DFT results

Q: What does r2SCAN+rVV10 give for a-Ag₆Ge₁₁Te₈₃ (at.%) (remark: a learned potential made the glass)?
A: The density is 5.904 g/cm³, the Young's modulus is 23.0 GPa, the mean coordination is 2.77, the mean bond length is 2.811 Å and the formation energy is 0.0888 eV/atom.

Q: What does r2SCAN+rVV10 give for a-Al₂O₃–La₂O₃–Y₂O₃ (82 mol% Al₂O₃, 10 mol% La₂O₃, 8 mol% Y₂O₃) (remark: a learned potential made the glass)?
A: The density is 3.803 g/cm³, the Young's modulus is 138 GPa, the mean coordination of the cations is 4.94, the mean bond length is 1.958 Å and the formation energy is -3.34 eV/atom.

Q: What does r2SCAN with HSE06's shift give for a-ZnO–In₂O₃–SnO₂–Ga₂O₃ (62.4 mol% ZnO, 12.7 mol% In₂O₃, 22 mol% SnO₂, 2.9 mol% Ga₂O₃) (remark: a learned potential made the glass)?
A: The refractive index at 633 nm is 2.094.

Task: estimate the r2SCAN+rVV10 result for a-HfO₂–SiO₂–Lu₂O₃ (88.7 mol% HfO₂, 8.2 mol% SiO₂, 3.1 mol% Lu₂O₃) (remark: a learned potential made the glass).
Answer: density 8.881 g/cm³, Young's modulus 136 GPa, mean coordination of the cations 6.17, mean bond length 2.088 Å and formation energy -3.66 eV/atom

Q: What does r2SCAN with HSE06's shift give for amorphous Si57Al26Zr11B6 oxynitride with 45% N (remark: a learned potential made the glass)?
A: The calculated Tauc gap is 4.08 eV and the refractive index at 633 nm is 1.852.

Q: What does r2SCAN with HSE06's shift give for a-ZrO₂–TiO₂–SiO₂–Y₂O₃ (50.8 mol% ZrO₂, 26.9 mol% TiO₂, 18.7 mol% SiO₂, 3.6 mol% Y₂O₃) (remark: a learned potential made the glass)?
A: The calculated Tauc gap is 4.46 eV and the refractive index at 633 nm is 2.101.

Task: estimate the r2SCAN with HSE06's shift result for a-Ag₉Ge₂₅Sb₁₁Te₅₅ (at.%) (remark: a learned potential made the glass; this method failed a lab check: Tauc gap, between like materials).
Answer: calculated Tauc gap 0.481 eV

Q: What does r2SCAN+rVV10 give for amorphous Si87C13 at 2.356 g/cm³ (remark: a learned potential made the glass)?
A: The Young's modulus is 126 GPa, the mean bond length is 2.263 Å, the formation energy is 0.286 eV/atom and the pressure is -2.5 GPa.